{"compound": "wurtzite aluminium nitride", "system": "Zn_Al-Zn_Al pair, charge +1, spin 3/2, about Cs symmetry, nucleus: Al with 4 N at 1.87 to 1.91 Å, 1.91 Å from the atom with the most spin, mean of 2 alike, the lower in isotropic coupling's size of 2 such", "method": "HSE06", "remark": "the isotropic part lacks core polarization", "²⁷Al isotropic hyperfine coupling constant [MHz]": -7.63, "²⁷Al anisotropic hyperfine constant b (A∥ = a + 2b) [MHz]": 0.35}
{"compound": "α-Al2O3", "space_group": "R-3c", "system": "Pd on Al's site, charge -1, spin 1, about C3 symmetry, nucleus: Al with 6 O at 1.84 to 2.01 Å, 2.8 Å from the atom with the most spin, mean of 3 alike", "method": "PBEsol on HSE06 geometries", "remark": "the isotropic part lacks core polarization", "²⁷Al isotropic hyperfine coupling constant [MHz]": -3.13, "²⁷Al anisotropic hyperfine constant b (A∥ = a + 2b) [MHz]": 0.63}